First-principles data

compound	symmetry	functional	remark	net magnetic moment [μB per atom]
Hg2W2O7	P-1	DFT (r2SCAN)	-	0.0
dilithium molybdate (Li2MoO4)	Fd-3m	DFT (r2SCAN)	-	0.0
BaAuSeF	Cmme	r2SCAN+rVV10	-	0.0
Li2MnBr4	I-4	r2SCAN+U	the magnetic order is undecided	0.7
bismuth sulfide bromide (BiSBr)	Pnma	HSE06+D3	-	0.0
HfNbWN5	Cmc21	DFT (r2SCAN)	-	0.0
AgMgScBr6	P312	optB86b-vdW	-	0.0
BaSi7	C2/m	r2SCAN+rVV10	-	0.0
NaAlSi3O8	C2	DFT (r2SCAN)	-	0.0
Li2CuNbSe4	P-42m	DFT (r2SCAN)	-	0.0
RaBaCu4As4	Cmmm	DFT (r2SCAN)	-	0.0
NiSiSe	P213	DFT (r2SCAN)	-	0.0
Na12Sn2Te3	P-3m1	DFT (r2SCAN)	-	0.0
Ni2GaAl	Fm-3m	DFT (r2SCAN)	-	0.0
rhodium monohydride (RhH)	Fm-3m	DFT (r2SCAN)	-	0.4
Ra2Ba3Ge3	I4cm	DFT (r2SCAN)	-	0.0
CsWAsO6	P3	DFT (r2SCAN)	-	0.0
LaCuPO	P4/nmm	DFT (r2SCAN)	-	0.0
K2CoTlH6	Fm-3m	DFT (r2SCAN)	-	0.0
SrBi2Al2O7	I4/mmm	DFT (r2SCAN)	-	0.0
LiGaSi2N4	Pc	DFT (r2SCAN)	-	0.0
TiNbCCl2	P3m1	DFT (r2SCAN)	-	0.0
LaRhSeO6	P312	DFT (r2SCAN)	-	0.0
Li13Cu4Cl9	Cmmm	rev-vdW-DF2	-	0.0